Calculated properties

YInI4 (C2/m)
functional: vdW-DF3-opt1
volume: 41.3 Å³ per atom

VMo5Al2 (P-4m2)
functional: SOGGA11
volume: 15.0 Å³ per atom

InGa2N3 (I-4m2), +3% uniaxial strain along [001]
functional: GFN1-xTB (tight binding)
volume: 14.3 Å³ per atom

ordered In0.2Ga0.8P0.4As0.6 (R3m), (0001) biaxial strain, ε = +2.4%
functional: PBEsol
volume: 23.5 Å³ per atom

BaTiPb2O6 (P4mm)
functional: PBEsol
volume: 14.5 Å³ per atom

ordered Hf0.5Zr0.25Ti0.25O2 (Cmm2)
functional: r²SCAN
volume: 12.0 Å³ per atom

SrAu2GaSn (Imm2)
functional: r²SCAN
volume: 23.1 Å³ per atom

ordered Ga0.6In0.4As0.8Sb0.2 (Cm)
functional: HSE03
volume: 26.3 Å³ per atom